{"formula": "ordered Al0.5Ga0.5As", "sg": "P-4m2", "case": "(100)-oriented surface, film thickness 10.2 Å", "xc": "PBE", "specific surface energy [J m⁻²]": 0.64}
{"formula": "V2STe2", "sg": "P-6m2", "case": "(11-20) surface, 7.5 Å film", "xc": "PBEsol", "specific surface energy [J m⁻²]": 0.56}
{"formula": "BiSb3S2Te4", "sg": "Cm", "case": "(010)-oriented surface, film thickness 8.3 Å", "xc": "PET-OMAD-S (machine-learned potential)", "specific surface energy [J m⁻²]": 0.29}
{"formula": "NbVO5", "sg": "Cm", "case": "(010)-oriented surface, film thickness 7.4 Å", "xc": "r2SCAN", "specific surface energy [J m⁻²]": 0.52}
{"formula": "LiMgH3", "sg": "R3c", "case": "(11-20)-oriented surface, film thickness 7.4 Å", "xc": "PBE", "specific surface energy [J m⁻²]": 0.59}
{"formula": "CsCuCl2Br", "sg": "Cmcm", "case": "(100) surface, 14.5 Å film", "xc": "r2SCAN", "remark": "doubtful: it includes the strain energy of another functional's geometry", "specific surface energy [J m⁻²]": 0.15}
{"formula": "PtGe4", "sg": "P4/nbm", "case": "(101)-oriented surface, film thickness 7.6 Å", "xc": "r2SCAN", "remark": "doubtful: it includes the strain energy of another functional's geometry", "specific surface energy [J m⁻²]": 0.37}
{"formula": "ferrite (Fe)", "case": "(110)-oriented surface, film thickness 4.0 Å", "xc": "EAM (force field)", "specific surface energy [J m⁻²]": 1.43, "experiment": "Fe (Im-3m): mean surface energy = 2.1 J/m² (generally measured just below the melting point)"}